Calculated properties

Calculations on In4SbP3 (space group #215) (biaxially strained by +2.4% in the (001) plane) with PET-OMat-S (machine-learned potential) yield a strain energy E_s of 7.195 meV per atom and a mean in-plane stress σ_∥ (positive = tensile) of 1.618 GPa.
Calculations on Mn2LiNaS4 (space group #25) (biaxially strained by +1% in the (001) plane) with SevenNet-l3i5 (machine-learned potential) (remark: not the ground state) yield a strain energy E_s of 1.003 meV per atom and a mean in-plane stress σ_∥ (positive = tensile) of 0.905 GPa.